compound; symmetry; functional; net magnetic moment μ [μB/atom]
LaPt3As; P4/nmm; r²SCAN+rVV10; 0.00
Mg2Cd2Te3Se; #5; r2SCAN; 0.00